Computed values

According to vdW-DF3-opt2, trigonal Zr(HPO₃)₂ (zirconium phosphite) (P-3m1, trigonal) has a formation enthalpy of -2.23 eV atom⁻¹. At the r2SCAN+rVV10 level, monoclinic BiI₂Br (C2/m, monoclinic) shows a mass density of 5.49 g cm⁻³, a signed distance to the hull of all other phases (positive above) of 34 meV atom⁻¹ and an E_coh of 2.31 eV atom⁻¹. At the r2SCAN+rVV10 level, monoclinic SbF₃ (antimony trifluoride) (P2₁/m, monoclinic) shows a formation enthalpy of -2.50 eV atom⁻¹. Experimentally, SbF3 (Ama2) has a formation enthalpy of -916.1 kJ/mol, or -2.374 eV/atom. At the the Wannier-Mott model (on r2SCAN's masses and permittivity) level, cubic Ba₃PCl₃ (Pm-3m, cubic) shows an exciton Bohr radius (Wannier-Mott model) of 10.7 Å and an E_b (Wannier-Mott) of 0.160 eV.